{"compound": "YZn2Ge2(0 0 1) surface", "space_group": "Cmcm, #63", "system": "4.0 Å slab", "method": "r2SCAN", "surface energy per unit area [J m⁻²]": 0.84}
{"compound": "FrMnBr3(10-10) surface", "space_group": "P6_3/mmc, #194", "system": "19.8 Å slab", "method": "PBEsol", "remark": "not the ground state", "surface energy per unit area [J m⁻²]": 0.10}
{"compound": "Fe3Co3Pt2Ni2", "space_group": "P4mm", "system": "(110) surface, 5.9 Å film", "method": "HSE06", "remark": "doubtful: it includes the strain energy of another functional's geometry", "surface energy per unit area [J m⁻²]": 2.19}
{"compound": "NbW3Mo6(0 1 0) surface", "space_group": "P2_1/m, #11", "system": "8.9 Å slab", "method": "PET-OMAD-S (machine-learned potential)", "surface energy per unit area [J m⁻²]": 3.09}
{"compound": "Zr2PtPdGa2(11-20) surface", "space_group": "P-6m2, #187", "system": "6.7 Å slab", "method": "r2SCAN+SOC", "remark": "doubtful: it includes the strain energy of another functional's geometry", "surface energy per unit area [J m⁻²]": 1.92}
{"compound": "Ti5Mn4Fe(1 0 1) surface", "space_group": "P4/mmm, #123", "system": "5.8 Å slab", "method": "r2SCAN", "remark": "doubtful", "surface energy per unit area [J m⁻²]": 1.96}
{"compound": "TiTaMo3(1 0 0) surface", "space_group": "Fmm2, #42", "system": "9.5 Å slab", "method": "BEEF-vdW", "remark": "doubtful: it includes the strain energy of another functional's geometry", "surface energy per unit area [J m⁻²]": 3.04}
{"compound": "Ti6Sn2O", "space_group": "P-3m1", "system": "(0001) surface, 18.9 Å film", "method": "LDA", "remark": "doubtful: it includes the strain energy of another functional's geometry", "surface energy per unit area [J m⁻²]": 2.08}
{"compound": "Ga2Al3As2Sb3(11-20) surface", "space_group": "R3m, #160", "system": "8.4 Å slab", "method": "PBEsol", "surface energy per unit area [J m⁻²]": 0.57}
{"compound": "Au2AgCuIn(11-20) surface", "space_group": "R3m, #160", "system": "5.9 Å slab", "method": "HSE06", "remark": "doubtful: it includes the strain energy of another functional's geometry", "surface energy per unit area [J m⁻²]": 0.68}
{"compound": "RbIrTe2(11-20) surface", "space_group": "R-3m, #166", "system": "8.2 Å slab", "method": "PET-OMAD-S (machine-learned potential)", "surface energy per unit area [J m⁻²]": 0.62}
{"compound": "V4In2CN(10-10) surface", "space_group": "P-3m1, #164", "system": "10.3 Å slab", "method": "MACE-MPA-0 (machine-learned potential)", "surface energy per unit area [J m⁻²]": 1.89}
{"compound": "RbKBi2O4", "space_group": "C2", "system": "(100) surface, 9.8 Å film", "method": "r2SCAN", "surface energy per unit area [J m⁻²]": 0.47}
{"compound": "MgCd4O5(1 0 0) surface", "space_group": "I-4, #82", "system": "11.8 Å slab", "method": "SevenNet-l3i5 (machine-learned potential)", "surface energy per unit area [J m⁻²]": 1.35}
{"compound": "Hf2PdGe2(1 0 0) surface", "space_group": "P4/mbm, #127", "system": "13.1 Å slab", "method": "mBEEF", "remark": "doubtful: it includes the strain energy of another functional's geometry", "surface energy per unit area [J m⁻²]": 1.87}
{"compound": "Ti8Al(0 0 1) surface", "space_group": "I4/mmm, #139", "system": "3.9 Å slab", "method": "PBEsol", "surface energy per unit area [J m⁻²]": 1.77}
{"compound": "ZrTi4Co(1 1 0) surface", "space_group": "P4/mmm, #123", "system": "6.3 Å slab", "method": "SevenNet-l3i5 (machine-learned potential)", "surface energy per unit area [J m⁻²]": 1.32}
{"compound": "Na4TlI5(0 1 0) surface", "space_group": "Immm, #71", "system": "6.6 Å slab", "method": "PET-MAD-S 1.6+D3(BJ) (machine-learned potential)", "surface energy per unit area [J m⁻²]": 0.17}
{"compound": "Ni2SeTe2(0 0 1) surface", "space_group": "P-1, #2", "system": "9.9 Å slab", "method": "HSEsol", "remark": "doubtful: it includes the strain energy of another functional's geometry", "surface energy per unit area [J m⁻²]": -0.02}
{"compound": "CoAg3Cu2(11-20) surface", "space_group": "P3m1, #156", "system": "8.2 Å slab", "method": "PBEsol", "surface energy per unit area [J m⁻²]": 1.27}
{"compound": "Mg2PdAl(0001) surface", "space_group": "P6_3/mmc, #194", "system": "8.6 Å slab", "method": "HSE06", "remark": "doubtful: it includes the strain energy of another functional's geometry", "surface energy per unit area [J m⁻²]": 0.86}
{"compound": "La2SbTe3(1 0 0) surface", "space_group": "P4/nmm, #129", "system": "8.8 Å slab", "method": "sX-LDA", "remark": "doubtful: it includes the strain energy of another functional's geometry", "surface energy per unit area [J m⁻²]": 0.75}
{"compound": "PdNi2Zn3(1 1 0) surface", "space_group": "P4/mmm, #123", "system": "5.9 Å slab", "method": "PBEsol", "surface energy per unit area [J m⁻²]": 1.75}
{"compound": "Cs2PdS2(0 1 0) surface", "space_group": "Immm, #71", "system": "11.0 Å slab", "method": "PBEsol", "surface energy per unit area [J m⁻²]": 0.47}
{"compound": "Ti5Co6Ni", "space_group": "Immm", "system": "(001) surface, 17.8 Å film", "method": "vdW-DF3-opt1", "remark": "doubtful: it includes the strain energy of another functional's geometry", "surface energy per unit area [J m⁻²]": 2.48}
{"compound": "NaGeSb(10-10) surface", "space_group": "P6_3mc, #186", "system": "3.5 Å slab", "method": "PBEsol", "surface energy per unit area [J m⁻²]": 0.45}
{"compound": "RuZnO4(0 0 1) surface", "space_group": "P2/c, #13", "system": "7.5 Å slab", "method": "PBEsol", "surface energy per unit area [J m⁻²]": 1.07}
{"compound": "Ti2Ta2Ru3Cu", "space_group": "R3m", "system": "(11-20) surface, 6.6 Å film", "method": "r2SCAN", "surface energy per unit area [J m⁻²]": 2.30}
{"compound": "lithium zinc orthophosphate (LiZnPO4)", "space_group": "I-4, #82", "system": "(1 0 0) slab, 9.5 Å slab", "method": "MACE-MPA-0 (machine-learned potential)", "surface energy per unit area [J m⁻²]": 0.63}
{"compound": "In5N2AsSb2(0 1 0) surface", "space_group": "Cm, #8", "system": "6.0 Å slab", "method": "HSE06", "remark": "doubtful: it includes the strain energy of another functional's geometry", "surface energy per unit area [J m⁻²]": 0.47}
{"compound": "SrPd2Au4(1 0 0) surface", "space_group": "I4/mmm, #139", "system": "10.4 Å slab", "method": "r2SCAN", "surface energy per unit area [J m⁻²]": 1.04}
{"compound": "La6RhCo2", "space_group": "P-31m", "system": "(11-20) surface, 10.4 Å film", "method": "HSE06", "remark": "doubtful: it includes the strain energy of another functional's geometry", "surface energy per unit area [J m⁻²]": 0.85}